Calculated properties

Formula, Space group, Functional, Result
Cs3O6PuRb2, "C2/m, No. 12", r²SCAN+U, average Bader volume per Cs atom 33.8 Å³; average Bader volume per Rb atom 25.5 Å³; average Bader volume per Pu atom 13.3 Å³; average Bader volume per O atom 16.3 Å³
pyrochlore Mn2O7Tm2, -, r²SCAN+U, n-type DOS effective mass 1.0 m₀; effective density of states in the conduction band at 300 K 2.6e+19 per cm³; energy offset of the next same-spin conduction band 0.00 eV; separation between Ec↑ and Ec↓ 1.22 eV; hole effective mass mp* 1.6 m₀; hole density-of-states effective mass 4.1 m₀
Ca2Ru2Ga, Immm, r2SCAN, mean net atomic charge of Ca from Bader analysis 1.31 e; mean net atomic charge of Ru from Bader analysis -1.16 e; mean net atomic charge of Ga from Bader analysis -0.30 e
Nd3InS6, Pnnm, r2SCAN, energy separation ΔE to the next valence band 0.00 eV
NPtTiZr2, "P4/mmm, No. 123", r2SCAN, average imaginary part of the interband relative permittivity (800–2500 nm) 28
PdAg2Au4, Cmmm, r2SCAN, average imaginary part of the interband relative permittivity (800–2500 nm) 18
C12Cr8La21Sn7, "R3m, No. 160", r2SCAN, La 5d orbital occupancy per atom 2.0; centre of gravity of the occupied La 5d states with respect to the Fermi energy -2.04 eV; La 4f orbital occupancy per atom 0.1; centre of gravity of the occupied La 4f states with respect to the Fermi energy -1.70 eV; Cr 3d orbital occupancy per atom 4.9; centre of gravity of the occupied Cr 3d states with respect to the Fermi energy -2.50 eV
C12H7FO3, P-1, r²SCAN+rVV10, effective mass of electrons at an angle of 16° to the crystallographic a axis 3.5 m₀; electron effective mass along an axis tilted 25 degrees from [110] 5.3 m₀; electron effective mass along an axis tilted 6 degrees from [111] 9.8 m₀
Ba4NTe, "C2/c, No. 15", r²SCAN+rVV10, enthalpy of formation -0.98 eV/atom
KN2Ta, "I-42d, No. 122", r²SCAN shifted to the HSE06 gap, direct optical absorption onset E_onset at 1 μm⁻¹ 3.75 eV; calculated absorption edge offset above Eg 0.07 eV; direct optical absorption onset E_onset at 10 μm⁻¹ 4.00 eV; 589 nm absorption coefficient due to k-conserving transitions 0.00 per μm; limiting efficiency of a 0.5-micrometre-thick solar cell based on the direct absorption spectrum 0.4 %
Cs2RuBr2Cl4, I4/mmm, r²SCAN+rVV10, shortest Ru–Cl bond length 2.34 Å; shortest Ru–Br bond length 2.51 Å; shortest Cs–Cl bond length 3.63 Å
LiNpF6, C2/m, r²SCAN+U, calculated lowest direct bandgap 2.01 eV; calculated band gap in the presence of spin-orbit coupling 1.77 eV
Ru3ThY2, "P-3m1, No. 164", r2SCAN, unscreened Drude plasma frequency ħω_p 4.98 eV; minimum Drude plasma frequency over polarization directions 4.65 eV; lowest plasmon energy 11.74 eV; opaque-surface solar absorptance α_sol 44 %; luminous transmittance T_lum for a 10 nm thin film 30 %; hyperbolic bandwidth 0.00 eV
BaRh2Ga, R-3m, r2SCAN, reflection dip wavelength λ_dip 570 nm; dip reflectivity R_dip 42 %
B6Er2Ni3, "Cmmm, No. 65", r2SCAN, (ρλ)_max (worst transport axis) 24.3 ×10⁻¹⁶ Ω m²; current spin polarization 8 %
CuNiSb2Sr2, "P-6m2, No. 187", r²SCAN+rVV10, ε2^inter(3 eV) 6.4; ε2^inter(5 eV) 5.6
Li3Mn3RhS8, "R-3m, No. 166", r2SCAN, "plasma frequency 2.00 eV; root-mean-square Fermi velocity 2.91 ×10⁵ m/s; ρ·λ 38.1 ×10⁻¹⁶ Ω m²; ħω_p,min 1.40 eV; largest intraband plasma frequency 2.24 eV; product of resistivity and electron mean free path along the most favourable axis 31.3 ×10⁻¹⁶ Ω m²"
NdSb2, Cmce, r²SCAN+rVV10, average Bader volume per Nd atom 21.3 Å³; average Bader volume per Sb atom 33.2 Å³
BaCaO6Ti2, "Amm2, No. 38", r2SCAN, mean net atomic charge of Ba from Bader analysis 1.57 e; mean net atomic charge of Ca from Bader analysis 1.63 e; mean net atomic charge of Ti from Bader analysis 2.28 e; mean net atomic charge of O from Bader analysis -1.29 e
MnRu5Ir6, Cmmm, r2SCAN, (ρλ)_max (worst transport axis) 12.4 ×10⁻¹⁶ Ω m²
Co5Ti6, "Cmmm, No. 65", r2SCAN, "plasma frequency 3.41 eV; root-mean-square Fermi velocity 2.99 ×10⁵ m/s; ρ·λ 14.1 ×10⁻¹⁶ Ω m²; ħω_p,min 3.34 eV; largest intraband plasma frequency 3.46 eV; product of resistivity and electron mean free path along the most favourable axis 13.5 ×10⁻¹⁶ Ω m²"
BaMnMoO6, "P312, No. 149", r²SCAN+U, "pressure coefficient of the band gap dE_g/dP 11.2 meV/GPa; calculated volume deformation potential of the band gap aV -1.05 eV; calculated derivative of the smallest direct gap with respect to ln V -1.09 eV; volume dependence of the magnetic moment, ∂ln m/∂ln V 0.31; modulus of hydrostatic compression 93.9 GPa"
Ru8ScY3, "R3m, No. 160", r2SCAN, K0 172 GPa
Ga4Mg8Sr, "I4/mmm, No. 139", r2SCAN, unscreened Drude plasma frequency ħω_p 5.62 eV; minimum Drude plasma frequency over polarization directions 4.49 eV; lowest plasmon energy 11.95 eV; plasmonic quality factor −ε1/ε2 at 633 nm 0.91; opaque-surface solar absorptance α_sol 23 %; luminous transmittance T_lum for a 10 nm thin film 18 %